Calculated properties

crystal; space group; system; method; calculated band gap [eV]
CdK2SiTe4; #121; biaxially strained by +3% in the (110) plane; RS-DDH; 2.2